First-principles data

Q: What does GGA-PBEsol give for Rh on Si's site in 3C-SiC (F-43m) (charge +1) (remark: from a small supercell, whose images affect the defect strongly)?
A: The nearest-neighbor Rh–C distance (4 C atoms) is 1.97 Å and the Rh–C stretching force constant for the 4 nearest C neighbors is 10.0 eV/Å².